α-cristobalite SiO2(101) with 4.9 single silanols per nm², Cl atom (in Cl2HHf; bonded to Hf; one of 2 alike) of the adsorbed product of the step O-HfCl3* + H2 → O-HfHCl2* + HCl (earlier: HfCl4 binds at O-H and loses Cl as HCl), coverage 0.61 per nm² / HSE06 ΔSCF on r2SCAN+rVV10 geometries (remark: its lab check passed, but had no case like this; the product may have lower forms) / core-level Cl 2p3/2 binding energy (from the vacuum level of the adsorbate-free surface, calibrated to one measured line): 204.64 eV